Calculated properties

Crystal, Symmetry, Theory, Intrinsic resistivity at 300 K [μΩ cm]
TiTe4, P4/mcc, DFT (r2SCAN), 96.0